DFT results

r²SCAN+rVV10 run on C₁₆H₁₄O₁₀ [No. 2] finished: bulk modulus = 21 GPa
DFT (r2SCAN) run on scandium bismuth selenide Sc₂BiSe [No. 160] finished: bulk modulus = 71 GPa
r²SCAN+rVV10 run on Ba3ScSb3 [P21/c] finished: bulk modulus = 31 GPa
r²SCAN+rVV10 run on C12H8N2NaO8P [P-1] finished: bulk modulus = 21 GPa
r²SCAN+rVV10 run on strontium bismuth phosphide Sr₅BiP₂ [No. 140] finished: bulk modulus = 37 GPa
DFT (r2SCAN) run on calcium cobalt nitride Ca₆CoN₅ [No. 193] finished: bulk modulus = 83 GPa
DFT (r2SCAN) run on Ca-Sc-Al compound CaSc₅Al₃ [No. 193] finished: bulk modulus = 64 GPa
r²SCAN+U run on SrVSi₂O₆ [No. 15] finished: bulk modulus = 123 GPa
r²SCAN+rVV10 run on lanthanum tin telluride La₆SnTe₅ [No. 12] finished: bulk modulus = 58 GPa
DFT (r2SCAN) run on Mg7Zn3 [C2/m] finished: bulk modulus = 47 GPa
r²SCAN+rVV10 run on La4GaPS2 [P2/m] finished: bulk modulus = 71 GPa
DFT (r2SCAN) run on Ta-Zn compound Ta₄Zn₃ [No. 191] finished: bulk modulus = 188 GPa